DFT results

HgIBr (No. 36)
functional: optB86b-vdW
heat of formation: -0.33 eV per atom

CsNaO (No. 166)
functional: r²SCAN+rVV10
heat of formation: -1.27 eV per atom

CsAu$_3$Tl$_2$P$_2$ (No. 166)
functional: r²SCAN+rVV10
heat of formation: -0.23 eV per atom

ClO$_2$ (No. 2)
functional: r²SCAN+D4
heat of formation: 0.11 eV per atom